{"compound": "CuAu-type BiLi", "method": "PET-OMAD-S (machine-learned potential)", "volume per atom [Å^3/atom]": 23.1}
{"compound": "TaAlCa2O6", "space_group": "P4/mmm, no. 123", "method": "GGA-PBEsol", "remark": "doubtful", "hole eff. mass (directional harmonic avg.) [m_e]": 1.182}
{"compound": "SnAg2BaS4", "space_group": "I222, no. 23", "system": "-0.5% biaxial strain parallel to (001)", "method": "WC", "calculated electronic band gap [eV]": 0.47, "experiment": "unstrained SnAg2BaS4 (orthorhombic, I222): band gap = 1.77 eV (single crystal)"}
{"compound": "Zr2LaNaO6", "space_group": "Pmma, no. 51", "system": "+3.6% biaxial strain parallel to (010)", "method": "r²SCAN", "me* [m_e]": 0.80}
{"compound": "MoTiN2", "space_group": "R3m", "method": "GGA-PBEsol", "remark": "doubtful", "ωp ∥ c [eV]": 1.942, "ρλ figure of merit for c-axis transport [10⁻¹⁶ Ω m²]": 35.34}
{"compound": "ordered In0.5Ga0.5Sb", "space_group": "Pmn21, no. 31", "method": "LAK", "me* [m_e]": 0.02, "experiment": "In0.5Ga0.5Sb (alloy, F-43m): electron mass = 0.065 m_e (polycrystal, 1.2e+19 carriers per cm³, 300 K, n-type, infrared reflectivity)"}
{"compound": "BaSrTiPbO6", "space_group": "Pmm2", "method": "HSEsol", "calculated electronic band gap [eV]": 2.68}
{"compound": "BiAgZn2O4", "space_group": "Pmc21, no. 26", "system": "+4.5% biaxial strain parallel to (001)", "method": "GGA-PBEsol", "remark": "doubtful", "strain-induced change in total energy [meV per atom]": 26.18}
{"compound": "ordered Mg0.5Hg0.5Te5", "space_group": "C2/m, no. 12", "system": "pressurized to 4 GPa", "method": "GGA-PBEsol", "density of states N(E) averaged over approximately EF ± 0.4 eV [states/eV per atom]": 0.394}
{"compound": "L12 Ir3V", "method": "MACE-MPA-0 (machine-learned potential)", "formation enthalpy [eV per atom]": -0.47}
{"compound": "In2Gd2Ca3Sb6", "space_group": "Pbam, no. 55", "method": "PBE+U", "highest spin moment of any atom [μB]": 6.940}
{"compound": "ordered Sn0.2Si0.8C", "space_group": "R3m, no. 160", "method": "GFN1-xTB (tight binding)", "C13 [GPa]": 81.37, "C33 [GPa]": 421.1, "C44 [GPa]": 93.31, "Hill-averaged Poisson ratio": 0.246, "empirical-model Hv [GPa]": 18.44, "speed of sound (longitudinal, polycrystalline) [km s⁻¹]": 9.343}